crystal & symmetry & system & theory & remark & result \\
\hline
Zn2PdO4 & Imma & - & r2SCAN & - & formation energy -1.16 eV atom⁻¹ \\
Lu2SiO5 & P21/c & holes & r²SCAN+SOC & The holes are so heavy that they may hop rather than move in bands, which the calculation assumes & thermoelectric power (TEP) at 600 K with doping of 1e+18 per cubic centimetre 784 μV K⁻¹; thermoelectric power (TEP) at 600 K with doping of 1e+19 per cubic centimetre 586 μV K⁻¹; thermoelectric power (TEP) at 600 K with doping of 1e+20 per cubic centimetre 387 μV K⁻¹; thermoelectric power (TEP) at 600 K with doping of 1e+21 per cubic centimetre 188 μV K⁻¹ \\
PbO & No. 31 & - & r2SCAN & signs depend on the cell's orientation & nonlinear optical coefficient d$_{33}$ 12.0 pm/V; nonlinear optical coefficient d$_{31}$ -6.38 pm/V; nonlinear optical coefficient d$_{32}$ 4.29 pm/V \\
AgPb$_4$O$_4$Cl & No. 85 & T = 300 K & r²SCAN+rVV10 & - & κ$_L$,a 1.6 W m⁻¹ K⁻¹; lattice thermal conductivity along the b axis 1.6 W m⁻¹ K⁻¹; lattice part of the thermal conductivity along c 0.74 W m⁻¹ K⁻¹ \\
NiGeF6 & R-3 & at 300 K & r²SCAN+U & - & intragranular κ$_{lat}$ along the a axis (grain size 100 nm) 5.8 W m⁻¹ K⁻¹; κ$_L$ along b in a single 100 nm grain 5.8 W m⁻¹ K⁻¹; lattice contribution to the thermal conductivity along c within one grain of size 100 nm 7.7 W m⁻¹ K⁻¹ \\
AlN & No. 160 & holes in the valence band & r²SCAN+SOC & - & thermoelectric power (TEP) at room temperature with doping of 1e+18 per cubic centimetre 628 μV K⁻¹; thermoelectric power (TEP) at room temperature with doping of 1e+19 per cubic centimetre 431 μV K⁻¹; thermoelectric power (TEP) at room temperature with doping of 1e+20 per cubic centimetre 249 μV K⁻¹; thermoelectric power (TEP) at room temperature with doping of 1e+21 per cubic centimetre 118 μV K⁻¹ \\
BaLaCuSe$_3$ & No. 63 & - & r²SCAN+rVV10 & - & formation energy -1.87 eV atom⁻¹ \\
MgTiO(BO$_3$) & No. 14 & - & r²SCAN+U and HSE06 & - & highest polar longitudinal optical phonon frequency 1468 cm-1 \\
NiAlCrO$_4$ & No. 91 & - & r²SCAN+U and HSE06 & - & ion-clamped dielectric constant 3.98; vibrational part of the static dielectric constant 4.49; RI 1.99; optical birefringence 0.003; electronic zero-frequency reflectivity R(0) 0.110; electronic dipole polarizability 8.10 Å³ per formula unit \\
β-HgB$_4$O$_7$ & - & - & r2SCAN & - & c$_v$ at 298 K 0.431 J/g·K \\
NiP$_2$Se$_6$ & No. 5 & - & HSE06+SOC & - & intrinsic Seebeck coefficient along the direction of highest electrical conductivity at room temperature 718 μV K⁻¹; intrinsic Seebeck coefficient along the direction of highest electrical conductivity at 600 K 304 μV K⁻¹; intrinsic Seebeck coefficient along the direction of highest electrical conductivity at 900 K 159 μV K⁻¹; zero-doping Seebeck coefficient at room temperature in the second most conductive principal direction 522 μV K⁻¹; zero-doping Seebeck coefficient at 600 K in the second most conductive principal direction 248 μV K⁻¹; zero-doping Seebeck coefficient at 900 K in the second most conductive principal direction 129 μV K⁻¹ \\
KAlF$_4$ & No. 11 & - & r2SCAN & - & K RMS displacement per axis at 298 K 0.125 Å; Al RMS displacement per axis at 298 K 0.080 Å; F RMS displacement per axis at 298 K 0.118 Å \\
cubic KCdF$_3$ & No. 221 & - & r2SCAN & has imaginary modes & largest imaginary phonon frequency -98 cm-1; maximum phonon frequency 526 cm-1; highest zone-centre LO frequency 501 cm-1 \\
ZnIn$_2$VO$_6$ & No. 1 & T = 300 K & r²SCAN+U & - & third-order anharmonic force in classically sampled thermal configurations as a percent of the harmonic force 16; four-phonon percentage of the total scattering rate of heat-carrying phonons 8; tunnelling contribution as a percentage of thermal conductivity 6 \\
Ag$_5$MgSbO$_6$ & No. 163 & T = 600 K & r2SCAN & - & third-order anharmonic force in classically sampled thermal configurations as a percent of the harmonic force 27; four-phonon percentage of the total scattering rate of heat-carrying phonons 33; tunnelling contribution as a percentage of thermal conductivity 36 \\
Ba$_2$Lu$_2$O$_5$ & No. 46 & - & r2SCAN & - & calculated electronic band gap E$_g$ in the nonpolar reference state 1.77 eV \\